Simulation summary

Q: What does r2SCAN+U give for MnSeO$_{3}$ (space group P2$_{1}$/c)?
A: The incompressibility is 37 GPa.